Simulation summary

Q: What does DFT-PBEsol give for Sn6AgCuAu4 (P3m1, no. 156) (+1% uniaxial strain along [0001]) (remark: doubtful)?
A: The E_strain is 0.948 meV atom⁻¹.

Task: estimate the WC result for VFe2Al (Fm-3m) (-4.5% uniaxial strain along [001]).
Answer: calculated E_gap 0.0 eV

Q: What does PET-MAD-S 1.6+D3(BJ) (machine-learned potential) give for Mo4SSe7 (Pm) (+3% biaxial strain in the (001) plane, other dimensions held)?
A: The E_strain is 21.11 meV atom⁻¹ and the average in-plane stress (tensile positive) is 5.339 GPa.

Task: estimate the rev-vdW-DF2 result for NaCl-type potassium hydride.
Answer: Voigt–Reuss–Hill shear modulus 11.88 GPa, E_Hill 28.05 GPa, elastic constant C11 33.10 GPa, elastic constant C12 5.40 GPa and elastic constant C44 10.72 GPa

Q: What does MS2 give for Mo2Ta (P-3m1, no. 164) (remark: doubtful: it includes the strain energy of another functional's geometry)?
A: The formation energy is -0.1 eV atom⁻¹.

Task: estimate the DFT-PBE result for ZrSi3O8 (P3, no. 143) (on the lattice of TiSi3O8) (remark: without LO-TO splitting).
Answer: maximum zone-center phonon frequency (no LO-TO splitting) 1235 cm⁻¹

Task: estimate the DFT-r2SCAN result for antifluorite dimagnesium plumbide (remark: without LO-TO splitting).
Answer: maximum zone-center phonon frequency (no LO-TO splitting) 216 cm⁻¹

Task: estimate the DFT-PBE result for AgIn2Sn (R3m).
Answer: mean density of states in a window of roughly ±0.2 eV centred on EF 0.420 states/eV per atom

Task: estimate the DFT-PBEsol result for Ti5CN4 (R-3m, no. 166) (-2% biaxial strain in the (0001) plane).
Answer: ε⊥ (normal to the (0001) plane) 1.347 %

Measurements on PbSe (clausthalite, cubic, Fm-3m) find a density of 8.1 g/cm³ (single crystal).
Q: What does rev-vdW-DF2 give for PbSe (F-43m)?
A: The density is 5.923 g/cc, the average nearest-neighbor distance is 2.965 Å, the lattice parameter a is 6.846 Å and the minimum nearest-neighbour distance for Pb is 2.965 Å.

Task: estimate the DFT-PBEsol result for an atomically thin sheet of ScSbSeTe2 (-2.4% biaxial strain in its plane).
Answer: lowest zone-center optical phonon frequency (negative if imaginary) 48.66 cm⁻¹

Q: What does DFT-PBEsol give for an atomically thin sheet of SnTe5?
A: The work function Φ is 4.9 eV.

Task: estimate the DFT-PBE result for Hf2BiKO6 (Pmm2, no. 25).
Answer: volume 14 Å³/atom

Q: What does PET-MAD-S 1.6 (machine-learned potential) give for Sn4PbSe5 (I4/mmm, no. 139) (+1.6% biaxial strain in the (001) plane, other dimensions held)?
A: The E_strain is 5.521 meV atom⁻¹ and the average in-plane stress (tensile positive) is 1.892 GPa.

Q: What does GW (G0W0@PBE) give for KLiNb2O6 (R3)?
A: The calculated min. direct gap is 4.177 eV.

Task: estimate the PBE+D3(BJ) result for BiSe3 (P4/mmm, no. 123) (on the lattice of AuSe3) (remark: doubtful).
Answer: mean carrier speed at the Fermi energy 11.47 10⁵ m/s

Q: What does PET-MAD-S 1.6 (machine-learned potential) give for ordered Mg0.5Zn0.5Se0.75Te0.25 (Cm, no. 8)?
A: The bulk elastic modulus is 50 GPa.

Q: What does DFT (LDA) give for Ni3Fe2Mn (P4/mmm, no. 123) (-0.5% biaxial strain in the (001) plane)?
A: The volume is 10 Å³/atom.

Task: estimate the DFT-r2SCAN result for B11 AgTi.
Answer: mean density of states in a window of roughly ±0.2 eV centred on EF 0.407 states/eV per atom

Task: estimate the non-SCC DFTB (tight binding) result for β-quartz silicon dioxide (+4.5% biaxial strain in the (0001) plane).
Answer: lowest zone-center optical phonon frequency (negative if imaginary) 66.31 cm⁻¹

When K3Sb (P63/mmc) is measured, the band gap is 1.1 eV (α).
Q: What does DFT-r2SCAN give for K3Sb (tripotassium antimonide) (P63/mmc, no. 194)?
A: The calculated E_gap is 0.8 eV.

Q: What does DFT-PBEsol give for Co3Ag (Pmmm, no. 47) (on the lattice of FeCo3)?
A: The average nearest-neighbor distance is 2.324 Å and the average distance from the Ag site to its 12 nearest neighbors is 2.509 Å.

Task: estimate the DFT-PBE result for HfTi3Ge2Si6 (P2) (+0.75% biaxial strain in the (001) plane).
Answer: volume 15 Å³/atom

Task: estimate the DFT-r2SCAN result for Al4NiCo2Ir (Pmmm, no. 47) (-1.5% biaxial strain in the (001) plane) (remark: doubtful).
Answer: volume 12 Å³/atom